First-principles data

1. lead diselenide in I4/mcm, no. 140, Bi incorporated on the Se sublattice, site fraction 1/16: DFT (LDA) (remark: doubtful: it includes the strain energy of another functional's geometry) substitution energy 0.94 eV
2. Ta2Nb9 in C2/m, no. 12: SCAN density of states within about 0.4 eV of the Fermi level 1.390 states/eV per atom